Q: What does transition-state theory on ωB97M-V//r²SCAN+rVV10 give for the reaction O-H* + Ru(EtCp)(dmpd) → O-Ru(EtCp)* + Hdmpd (Ru(EtCp)(dmpd) = (2,4-dimethylpentadienyl)(ethylcyclopentadienyl)ruthenium) at a full inhibitor layer of acetic acid (bound by AcOH + OH* → C2H3O2* + H2O; 3.4 per nm²) on amorphous SiO₂ surface with an OH density of 4.1 nm⁻² (1.45 nm² slab cell, gas phase at 10 Pa) (remark: not checked against measurements; crowded by its periodic images; from a constrained structure, not a true saddle; one patch of a glass that a learned potential made; the slab has a lower form; with estimated vibrations)?
A: The Arrhenius activation energy of the reaction from the adsorbed state (250 °C) is 1.78 eV and the log10 of the rate constant of the reaction from the adsorbed state in s⁻¹ (250 °C) is -3.8.

Task: estimate the transition-state theory on optB88-vdW//r²SCAN+rVV10 result for the reaction MoCl5 → MoCl4* + Cl* at a full inhibitor layer of butylphosphonic acid (bound by BuPO3H2 → PC4H10O3* + ½ H2; 5.9 per nm²), less one molecule per cell, on pristine Mo(110) (1.54 nm² slab cell, gas phase at 10 Pa) (remark: not checked against measurements; an unconfirmed saddle; each molecule is taken to wait as the bound ion; the adsorbed precursor is ionized, so this holds only at about one per cell; the inhibitors move aside, over an unknown barrier; the reference layer relaxed to a lower form; with estimated vibrations).
Answer: Arrhenius activation energy of the reaction from the adsorbed state (400 °C) 1.43 eV, log10 of the rate constant of the reaction from the adsorbed state in s⁻¹ (400 °C) 1.3 and log10 of the forward rate per site in s⁻¹, ignoring the reverse reaction (400 °C) 1.3

Q: What does transition-state theory on r²SCAN+rVV10 give for the reaction O-[C3H9Si]* + HfI4 → O-HfI3* + [C3H9Si]I at a full inhibitor layer of (dimethylamino)trimethylsilane (bound by SiMe3(NMe2) + H* → SiC3H9* + C2H7N; 2.5 per nm²) on amorphous HfO₂ surface with an OH density of 6.7 nm⁻² (1.19 nm² slab cell, gas phase at 10 Pa) (remark: not checked against measurements; from a constrained structure, not a true saddle; one patch of a glass that a learned potential made; with estimated vibrations)?
A: The Arrhenius activation energy of the reaction from the adsorbed state (250 °C) is 0.89 eV, the log10 of the prefactor of the reaction from the adsorbed state in s⁻¹ (250 °C) is 13.1, the log10 of the rate constant of the reaction from the adsorbed state in s⁻¹ (250 °C) is 4.5 and the log10 of the reaction probability per collision (250 °C) is -5.2.

Q: What does transition-state theory on optB88-vdW//r²SCAN+rVV10 give for the reaction N-H* + WF6 → N-WF5* + HF at a full inhibitor layer of acetic acid (bound by AcOH + NH2* → C2H3O2* + NH3; 4.3 per nm²), less one molecule per cell, on NH₂/NH-terminated amorphous Si₃N₄ (4.3 NH₂/nm², 4.3 NH/nm²) (1.16 nm² slab cell, gas phase at 10 Pa) (remark: not checked against measurements; its edge-sharing tetrahedra may be unusually reactive; one patch of a glass that a learned potential made; the slab has a lower form; with estimated vibrations)?
A: The Arrhenius activation energy of the reaction from the adsorbed state (400 °C) is 1.23 eV, the log10 of the rate constant of the reaction from the adsorbed state in s⁻¹ (400 °C) is 4.1, the log10 of the reverse rate constant in s⁻¹ (400 °C) is 1.6, the Arrhenius activation energy of desorption of the gaseous product (400 °C) is 0.58 eV, the log10 of the rate constant of desorption of the gaseous product in s⁻¹ (400 °C) is 11.0 and the log10 of the reaction probability per collision (400 °C) is -8.0.

Task: estimate the transition-state theory on r²SCAN+rVV10 result for the reaction HfCp(NMe2)3 → C11H22HfN3* + H* (by C-H scission; HfCp(NMe2)3 = (cyclopentadienyl)tris(dimethylamido)hafnium) at a full inhibitor layer of 3-hexyne (bound by hexyne → C6H9* + ½ H2; 2.7 per nm²), less one molecule per cell, on pristine Cu(111) (1.48 nm² slab cell, gas phase at 10 Pa) (remark: not checked against measurements; an unconfirmed saddle; the inhibitors move aside, over an unknown barrier; with estimated vibrations).
Answer: Arrhenius activation energy of the reaction from the adsorbed state (250 °C) 0.91 eV, log10 of the prefactor of the reaction from the adsorbed state in s⁻¹ (250 °C) 12.7, log10 of the rate constant of the reaction from the adsorbed state in s⁻¹ (250 °C) 4.0, log10 of the reverse rate constant in s⁻¹ (250 °C) 8.6 and log10 of the reaction probability per collision (250 °C) -6.6

Q: What does transition-state theory on rev-vdW-DF2//r²SCAN+rVV10 give for the reaction [C2H3O2]* + WCl5 → Cl* + [C2H3O2]WCl4* at a full inhibitor layer of acetic acid (bound by AcOH → C2H3O2* + ½ H2; 5.6 per nm²) on pristine (100) surface of TiN (1.78 nm² slab cell, gas phase at 10 Pa) (remark: not checked against measurements; an unconfirmed saddle; each molecule is taken to wait as the bound ion; the adsorbed precursor is ionized, so this holds only at about one per cell; with estimated vibrations)?
A: The Arrhenius activation energy of the reaction from the adsorbed state (400 °C) is 0.96 eV, the log10 of the rate constant of the reaction from the adsorbed state in s⁻¹ (400 °C) is 3.5 and the log10 of the forward rate per site in s⁻¹, ignoring the reverse reaction (400 °C) is -2.4.

Q: What does transition-state theory on optB88-vdW//r²SCAN+rVV10 give for the reaction Ru(tmm)(CO)3 → Ru(tmm)(CO)2* + CO* (Ru(tmm)(CO)3 = tricarbonyl(trimethylenemethane)ruthenium) at a full inhibitor layer of butanal (bound by butanal → C4H7O* + ½ H2; 4.0 per nm²) on pristine W(110) (1.48 nm² slab cell, gas phase at 10 Pa) (remark: not checked against measurements; the inhibitors move aside, over an unknown barrier; with estimated vibrations)?
A: The Arrhenius activation energy of the reaction from the adsorbed state (250 °C) is 1.22 eV, the log10 of the rate constant of the reaction from the adsorbed state in s⁻¹ (250 °C) is -1.3, the log10 of the reverse rate constant in s⁻¹ (250 °C) is 3.2 and the log10 of the forward rate per site in s⁻¹, ignoring the reverse reaction (250 °C) is -10.6.

Q: What does transition-state theory on rev-vdW-DF2//r²SCAN+rVV10 give for the reaction MoOCl4 → MoOCl3* + Cl* on bare amorphous Al₂O₃ substrate (1.11 nm² slab cell, gas phase at 10 Pa) (remark: this method missed its lab check on sticking probabilities; one patch of a glass that a learned potential made; the adsorbed molecule has a nearly broken bond)?
A: The Arrhenius activation energy of the reaction from the adsorbed state (250 °C) is 0.81 eV and the log10 of the rate constant of the reaction from the adsorbed state in s⁻¹ (250 °C) is 5.1.